crystal & space group & system & theory & remark & result & measured \\
\hline
cubic Sr$_2$CrMoO$_6$ & No. 225 & - & GGA-PBEsol & - & average DOS within approximately ±0.2 eV of the Fermi level 0.177 states/eV per atom; degree of spin polarisation around E$_F$ -94.92 % & - \\
tetragonal Ni$_2$AlSe$_2$ & No. 139 & - & WC & - & average DOS within approximately ±0.2 eV of the Fermi level 1.032 states/eV per atom & - \\
monoclinic NbW$_2$Mo$_3$ & No. 12 & -0.8% (010) biaxial strain & rev-vdW-DF2 & - & average DOS within approximately ±0.2 eV of the Fermi level 0.469 states/eV per atom & - \\
NiTiSb & F-43m & on the lattice of NiMnSb & AM05 & - & average DOS within approximately ±0.2 eV of the Fermi level 1.172 states/eV per atom; Fermi velocity averaged over the Fermi surface 2.386 10⁵ m/s; maximum spin magnetic moment on a single atom 0.000 μ_B & - \\
monoclinic HfTa$_3$C$_4$ & No. 12 & - & revPBE & - & average DOS within approximately ±0.2 eV of the Fermi level 0.294 states/eV per atom & - \\
PbO-type FeSe & - & - & rVV10 & not the ground state; doubtful & average DOS within approximately ±0.2 eV of the Fermi level 0.795 states/eV per atom; Fermi velocity averaged over the Fermi surface 2.382 10⁵ m/s & - \\
orthorhombic NbWSi$_2$ & No. 47 & at 3 gigapascals & DFT-LDA & - & average DOS within approximately ±0.2 eV of the Fermi level 0.532 states/eV per atom; Fermi velocity averaged over the Fermi surface 6.656 10⁵ m/s & - \\
body-centered cubic K & - & - & PW91 & - & average DOS within approximately ±0.2 eV of the Fermi level 0.752 states/eV per atom; Fermi velocity averaged over the Fermi surface 8.241 10⁵ m/s; arithmetic mean of the Voigt and Reuss shear moduli 1.24 GPa; Hill-averaged Young's modulus 3.33 GPa; second-order elastic constant C$_{11}$ 4.03 GPa; second-order elastic constant C$_{12}$ 3.36 GPa & shear modulus = 1.3 GPa (bcc), Young's modulus = 3.53 GPa (bcc, 90 K), C11 = 3.69 GPa (bcc, single crystal), C12 = 3.153 GPa (single crystal) \\